Relaxed structures from a DFT study of these cases:
- a Ge dangling bond (backed by two Si and one Ge) with N in place of the Ge near the interface of SiO2 on relaxed Si0.5Ge0.5(001)
- a Ge dangling bond (backed by two Si and one Ge) near the interface of SiO2 on relaxed Si0.5Ge0.5(001)

They can include metastable forms and reference structures, such as a clean host or a free molecule. Learned potentials proposed many of the starting structures, and made any amorphous part.

A periodic cell (Ge46H3NO72Si89, charge +1, net moment 1 μB), relaxed in HSE06:
211
Lattice="11.1006 0 0 0 11.1006 0 0.0499 0.6202 30.3851" pbc="T T T"
H 2.764 8.346 0.027
O 10.562 5.473 0.221
O 10.99 0.415 0.345
O 5.376 9.205 0.43
O 3.559 10.99 0.438
Ge 6.653 1.173 0.513
Ge 1.735 7.348 0.548
Si 4.717 4.819 0.717
Si 0.984 1.54 0.797
Si 6.633 6.333 0.777
Si 9.958 10.324 0.786
Si 9.537 4.451 0.943
Si 5.851 8.335 1.735
Si 2.734 0.363 1.803
Ge 5.642 2.951 1.919
Si 2.875 5.753 1.93
Ge 0.115 8.603 1.941
Si 8.244 0.184 2.049
Ge 10.97 3.039 2.17
Si 8.215 5.679 2.351
Ge 4.129 1.627 3.296
Si 1.452 4.405 3.339
Ge 4.237 7.215 3.261
Si 6.986 9.772 3.31
Si 1.535 9.947 3.299
Ge 9.735 7.22 3.368
Ge 9.582 1.582 3.494
Si 6.939 4.195 3.555
Ge 0.037 0.142 4.73
Ge 5.528 0.109 4.661
Si 2.781 3.014 4.736
Si 2.848 8.571 4.718
Ge 0.022 5.748 4.75
Ge 5.512 5.71 4.762
Si 8.358 8.554 4.794
Si 8.31 2.95 4.96
Ge 1.421 1.592 6.122
Ge 6.98 7.109 6.133
Ge 1.447 7.164 6.111
Si 4.146 9.916 6.136
Ge 6.911 1.49 6.179
Si 4.102 4.366 6.154
Si 9.712 4.386 6.189
Si 9.712 9.913 6.155
Si 2.773 0.165 7.535
Ge 5.517 2.982 7.542
Si 2.748 5.722 7.539
Ge 0.013 8.546 7.55
Ge 5.56 8.549 7.529
Ge 0.021 2.996 7.554
Si 8.315 5.725 7.573
Si 8.328 11.235 7.557
Ge 4.109 1.58 8.945
Ge 9.678 1.576 8.92
Si 1.412 4.361 8.939
Si 6.936 4.35 8.931
Ge 4.112 7.137 8.901
Ge 9.666 7.151 8.949
Si 1.413 9.909 8.936
Si 6.957 9.907 8.932
Si 2.763 3.002 10.341
Si 8.315 2.989 10.303
Ge 5.488 5.711 10.326
Ge 11.069 5.692 10.32
Si 2.76 8.528 10.326
Si 8.285 8.57 10.34
Ge 5.556 11.276 10.339
Ge 11.093 11.263 10.343
Ge 1.412 1.596 11.731
Ge 6.967 1.626 11.734
Si 9.655 4.33 11.701
Ge 1.383 7.09 11.707
Ge 6.896 7.152 11.691
Si 4.127 9.898 11.683
Si 9.632 9.938 11.722
Si 4.077 4.364 11.755
Si 8.254 5.703 13.016
Ge 11.017 8.496 13.043
Ge 11.066 2.992 13.132
Ge 5.574 3.078 13.133
Ge 5.474 8.54 13.131
Si 2.805 11.262 13.072
Si 2.647 5.647 13.18
Si 8.333 11.345 13.156
Si 1.345 9.887 14.312
Ge 9.6 7.021 14.432
Si 6.965 9.921 14.431
Ge 4.199 1.595 14.456
Ge 3.997 7.094 14.491
Ge 9.671 1.694 14.636
Si 6.957 4.495 14.552
Si 1.282 4.277 14.671
Si 2.514 8.468 15.763
Si 8.301 8.526 15.759
Ge 0.041 11.217 15.821
Si 2.742 2.847 15.921
Ge 5.49 5.863 15.939
Ge 5.704 11.33 15.865
Si 8.451 3.352 16.033
Ge 10.776 5.58 16.091
Ge 3.705 10.223 16.884
Si 1.976 0.821 17.014
Si 10.121 9.398 16.975
N 9.373 4.486 17.07
Si 0.66 7.641 17.114
Si 7.25 1.691 17.229
Si 4.258 4.194 17.162
Si 6.88 7.391 17.252
O 8.493 0.997 18.066
O 7.616 6.283 18.149
O 3.454 5.072 18.32
O 6.347 8.519 18.323
H 3.882 9.8 18.336
Si 5.438 2.523 18.391
O 9.757 9.831 18.522
O 4.36 1.309 18.649
Si 8.735 5.207 18.557
O 1.807 0.735 18.672
O 0.931 7.489 18.735
Si 8.935 11.041 19.212
O 1.026 4.94 19.312
O 9.862 6.075 19.323
Si 3 1.425 19.532
Si 2.551 4.519 19.542
O 2.562 2.946 19.603
O 7.958 4.321 19.709
Si 0.304 6.328 19.682
Si 6.546 9.184 19.791
O 7.548 10.448 19.792
O 5.695 3.068 19.894
O 9.868 0.658 20.332
O 5.109 9.7 20.349
Si 6.628 4.135 20.65
O 5.699 5.45 20.872
O 7.124 8.111 20.868
O 3.278 0.908 21.014
O 3.08 5.045 20.956
O 3.983 7.457 21.01
O 0.581 6.687 21.215
Si 4.287 5.949 21.491
Si 4.338 8.931 21.556
Si 10.476 11.39 21.796
O 3.003 9.679 22.048
O 10.094 9.842 22.007
O 0.976 11.488 21.999
O 6.943 3.485 22.093
Si 2.553 11.232 22.221
Si 6.889 8.093 22.475
Si 0.419 6.579 22.808
O 5.429 8.757 22.761
O 9.78 1.223 22.905
O 6.99 6.577 22.996
O 4.206 5.878 23.105
O 10.328 7.566 23.212
O 10.958 5.147 23.298
O 8.006 8.937 23.252
Si 9.611 8.981 23.269
Si 6.491 3.075 23.598
O 1.816 6.895 23.567
O 3.083 0.62 23.662
O 5.126 2.227 23.747
O 7.616 2.081 24.155
Si 9.192 1.849 24.268
Si 3.155 6.308 24.266
O 6.37 4.448 24.457
Si 7.108 5.892 24.456
O 9.905 3.235 24.596
Si 10.075 4.82 24.613
Si 4.074 1.41 24.67
O 8.671 5.608 24.712
O 10.035 9.605 24.658
O 2.814 5.021 25.164
O 3.857 7.409 25.223
O 9.42 0.885 25.532
O 3.189 2.469 25.496
O 6.451 6.931 25.525
O 4.759 11.539 25.792
O 10.894 5.226 25.939
Si 10.159 10.61 25.867
O 0.643 10.829 26.07
Si 3.207 3.891 26.233
Si 5.119 7.567 26.232
O 5.214 9.123 26.683
O 4.623 4.174 26.956
Si 4.515 10.541 27.06
O 9.509 9.964 27.198
O 2.92 10.364 27.271
O 2.163 3.873 27.445
Si 10.639 5.104 27.515
Si 1.45 10.969 27.453
O 4.91 6.706 27.591
O 1.414 1.415 27.856
O 9.144 5.618 27.882
O 10.827 3.571 28.049
Si 5.156 5.185 28.088
O 0.619 6.079 28.241
Si 1.201 2.932 28.305
O 6.714 4.786 28.262
O 5.04 11.109 28.516
Si 10.194 9.637 28.613
O 0.648 10.125 28.583
Si 7.984 5.452 28.983
O 10.222 8.077 28.96
O 4.429 5.046 29.534
Si 0.228 7.02 29.495
H 7.437 2.342 29.682
O 7.451 6.839 29.68
O 9.366 10.394 29.776
O 1.563 2.984 29.879
Si 5.063 11.261 30.149
O 8.578 4.488 30.166
